Task: estimate the HSE06 on r2SCAN geometries result for an O atom (bonded to 2 In and 2 Zn; 2.88 Å from the defect) at an O vacancy holding one H (charge -1; as H on metal; the missing O was bonded to 3 In; nearest metals In at 1.8 Å, In at 2.0 Å, In at 3.0 Å, In at 3.5 Å and Zn at 3.5 Å) in amorphous In-Zn-O with In:Zn = 2:1 (remark: such values missed their lab check; a learned potential made the glass; it may ionize in a larger cell; metals trap two of the electrons, and in HSE06 such forms are almost never as stable as charge +1; includes a lasting rearrangement of the glass; the sign means little, as η is near 1).
Answer: ¹⁷O quadrupole coupling constant (C_Q) -2.42 MHz

Task: estimate the DFT (r2SCAN) result for missing O atom with S added, near the boundary of amorphous La2O3 on amorphous SiO2 (0.5 Å into the a-La2O3 from interface 1) (remark: one site in one model; shallow levels aren't counted; includes a wider rearrangement of the stack; its depth differs with its charge).
Answer: stable charge state at the VBM of amorphous La2O3 2 e and q at EF = E_CBM of amorphous La2O3 -2 e

Task: estimate the r2SCAN on HSE06 geometries result for Sc on Si's site next to a vacancy of C in 4H-SiC in P63mc (4H polytype, charge 0, spin 1/2, on the hexagonal site of C and the quasi-cubic site of Si, about Cs symmetry, nucleus: Si with 4 C at 1.88 to 1.91 Å, 3.0 Å from the atom with the most spin) (remark: the isotropic part lacks core polarization).
Answer: ²⁹Si a_iso -32.4 MHz and ²⁹Si anisotropic hyperfine parameter b (with A∥ = a + 2b) -3.49 MHz

Task: estimate the optB88-vdW//rev-vdW-DF2 result for W(CH3)6 on Si-terminated tetragonal WSi2(112) with 14.5 preadsorbed Si atoms/nm² (supercell area of 1.24 nm²) (remark: the same calculation in rev-vdW-DF2 missed its lab check on clean surfaces; an adsorbed state may be short-lived; the search may have missed a lower arrangement of the layer; it binds differently on the clean surface).
Answer: adsorption energy difference from the bare surface (positive if weaker) -0.06 eV